Computed values

With r2SCAN, we obtain for SrMgPd₂Al in I4̄m2 a Re εr at 633 nm wavelength of -14 and an ε2 at 633 nm of 8.9. Calculations on FeZn₃ in Pm3̄m with r2SCAN yield a Re εr at 633 nm wavelength of 3.3 and an ε2 at 633 nm of 17. Calculations on RuRh₄Pt₅ in P4/mmm with r2SCAN yield a Re εr at 633 nm wavelength of -28 and an ε2 at 633 nm of 27. Calculations on Sc₃NiCu₂ in Cmmm with r2SCAN yield a Re εr at 633 nm wavelength of -1.8 and an ε2 at 633 nm of 6.4. With r2SCAN+rVV10, we obtain for ordered Ba₂SeBr₀.₅Cl₀.₅ in P2/m a Re εr at 633 nm wavelength of 0.01 and an ε2 at 633 nm of 0.52. Calculations on Ta₃AlC in Cmcm with r2SCAN yield a Re εr at 633 nm wavelength of 3.4 and an ε2 at 633 nm of 21. With r2SCAN, we obtain for CrMnIr₂ in P4/mmm a Re εr at 633 nm wavelength of 12 and an ε2 at 633 nm of 36. With r2SCAN, we obtain for Ca₂Pt₄CuGe₃ in P4̄m2 a Re εr at 633 nm wavelength of -7.5 and an ε2 at 633 nm of 14. Calculations on Ba₂IrCuGa₆ in R3̄m with r2SCAN yield a Re εr at 633 nm wavelength of 4.2 and an ε2 at 633 nm of 21. With r2SCAN, we obtain for LaCuGa2Al in I-4m2 a Re εr at 633 nm wavelength of 3.3 and an ε2 at 633 nm of 21. Calculations on BaMg₉Ag₃ in C2/m with r2SCAN yield a Re εr at 633 nm wavelength of -17 and an ε2 at 633 nm of 15. Calculations on Ti₆MoPd in I4/mmm with r2SCAN yield a Re εr at 633 nm wavelength of 0.33 and an ε2 at 633 nm of 24. With r2SCAN, we obtain for CaIrZnAl in Cmc21 a Re εr at 633 nm wavelength of -2.3 and an ε2 at 633 nm of 17. Calculations on Hf₃TaZn₂ in P4/mmm with r2SCAN yield a Re εr at 633 nm wavelength of 4.7 and an ε2 at 633 nm of 19. Calculations on Li9Al4Sn5 in P-3m1 with r2SCAN yield a Re εr at 633 nm wavelength of 7.9 and an ε2 at 633 nm of 24. With r2SCAN, we obtain for ScPd₅Si in P4/mmm a Re εr at 633 nm wavelength of 13 and an ε2 at 633 nm of 32. Calculations on La2Cu4Ga3Al in P-4m2 with r2SCAN yield a Re εr at 633 nm wavelength of -1.9 and an ε2 at 633 nm of 12. With r2SCAN, we obtain for SrScGa₄ in P6/mmm a Re εr at 633 nm wavelength of -0.78 and an ε2 at 633 nm of 19. With r2SCAN+rVV10, we obtain for Sn₃Bi in Immm a Re εr at 633 nm wavelength of -33 and an ε2 at 633 nm of 19. With r2SCAN, we obtain for TiAsTe in Immm a Re εr at 633 nm wavelength of 8.6 and an ε2 at 633 nm of 20. Calculations on La₂Rh₃Si₅ in Ibam with r2SCAN yield a Re εr at 633 nm wavelength of 2.5 and an ε2 at 633 nm of 13. Calculations on LaRuAl₄Ge₂ in P4/mmm with r2SCAN yield a Re εr at 633 nm wavelength of 1.3 and an ε2 at 633 nm of 24. With r2SCAN, we obtain for Pd₆PtCu₅ in P2/m a Re εr at 633 nm wavelength of -12 and an ε2 at 633 nm of 18. Calculations on Mg₈Pt₂Ga in C2/m with r2SCAN yield a Re εr at 633 nm wavelength of -20 and an ε2 at 633 nm of 22.